{"compound": "LaPdSbO6", "space_group": "P312", "system": "Sb(Pd) defect", "method": "HSE", "remark": "further charges may be stable", "ε(1+/0) − Ev [eV]": 2.68, "donor ionization energy (1+/0) [eV]": 0.87}
{"compound": "CuBS2", "space_group": "I-42d", "system": "B(S) defect, under the most favorable growth conditions for the defect", "method": "r²SCAN with HSE06 band edges", "remark": "further charges may be stable", "E_f(q = -1, EF = E_VBM) [eV]": 3.93, "E_f(q = -2, EF = E_VBM) [eV]": 6.43, "E_f(q = -3, EF = E_VBM) [eV]": 8.90}